Computed values

r²SCAN+rVV10 predicts that Fm-3m TiN(100) on P42/mnm MnF2(110) has a shortest distance across of 2.04 Å and an interface dipole of -1.80 eV.

r²SCAN+rVV10 predicts that the tetragonal Mo2N(100)/cubic K2Se(110) interface has a shortest distance across of 2.57 Å and an interface dipole of 2.43 eV.

r²SCAN+rVV10 gives the defect chalcopyrite ZnAl2Te4(100)/cubic GaP(100) interface a shortest distance across of 2.26 Å.

r²SCAN+rVV10 predicts that the monoclinic TaAs2(20-1)/tetragonal AgAlSe2(110) interface has a shortest distance across of 2.45 Å and an interface dipole of 0.30 eV.

r²SCAN+rVV10 predicts that the cubic PtSn2(110)/stannite-type Cu2CdGeTe4(001) interface has a shortest distance across of 2.53 Å and an interface dipole of -0.17 eV.

r²SCAN+rVV10 gives P6/mmm HfB2(11-20) on R-3m NaInS2(10-14) a shortest distance across of 1.87 Å and an interface dipole of 0.78 eV.

r²SCAN+rVV10 gives the rutile-type IrO2(101)/monoclinic Al2O3(100) interface a shortest distance across of 1.81 Å and an interface dipole of 0.68 eV.

r²SCAN+rVV10 gives the tetragonal Hf5Te4(110)/tetragonal SrMoO4(001) interface a shortest distance across of 1.98 Å and an interface dipole of -0.04 eV.